At the HSE06-D3//r²SCAN+rVV10 level, pyridine adsorbed on α-quartz SiO2(0001) with 9.7 geminal silanols per nm² (undissociated, 0.70 molecules/nm²) (remark: the same calculation in r2SCAN+rVV10 missed its lab check) shows an electronic adsorption energy ΔE_ads, exothermic negative of -0.69 eV.